[r2SCAN] Li4CeSm3S8 (space group R-3m): net moment without the 4f moments of Sm = 1 μB per formula unit, magnetisation without the 4f moments of Sm = 0.034 T
[r2SCAN+rVV10] Rb4Ce3SmS8 (space group R-3m): net moment without the 4f moments of Sm = 1 μB per formula unit, magnetisation without the 4f moments of Sm = 0.025 T
[r2SCAN] Li2SmGdF8 (space group I-4): net moment without the 4f moments of Sm = 7 μB per formula unit, magnetisation without the 4f moments of Sm = 0.54 T